Calculated properties

Task: estimate the r2SCAN+rVV10 result for rhodium zinc tin germanide (Rh4Zn2SnGe) (space group P4/mmm).
Answer: shear modulus 74 GPa and Young's modulus 199 GPa

Task: estimate the r2SCAN meta-GGA result for intermetallic YbPtGaAl (space group Pnma).
Answer: bulk modulus 88 GPa

Q: What does r2SCAN meta-GGA give for MnLi31PO7Cl16 (space group P4mm) (remark: the magnetic order is undecided)?
A: The net magnetic moment is 0.09 μB/atom.

Q: What does DFT-LDA give for intermetallic Ir3Sn7 (space group Im-3m)?
A: The bulk modulus is 137 GPa.

When As2O3 (monoclinic, P21/c) is measured, the band gap is 4.0 eV. When As2O3 (phase not stated) is measured, the band gap is 4.0 eV.
Task: estimate the HSE06 hybrid DFT result for As2O3 (space group Pna2_1).
Answer: computed least direct gap 5.35 eV and computed band gap with spin-orbit coupling 5.30 eV

Task: estimate the HSE06 hybrid DFT result for Mg5ZnN4 (space group Pmmn).
Answer: net magnetic moment 0.00 μB/atom

Task: estimate the DFT (PBEsol) result for a (110)-oriented surface of ThSiS4 (space group I4_1/a).
Answer: surface energy 0.42 J/m2

Q: What does r2SCAN meta-GGA give for intermetallic Mg2Pt5 (space group Ibam)?
A: The volume is 16.3 Å³/atom.